Computed values

DD-RSH-CAM gives the point defect Ru(i) in normal spinel MgAl2O4 (remark: the guest may have taken a host atom's site) a distance from the Ru atom to its nearest neighbour, O (charge +4) of 1.93 Å.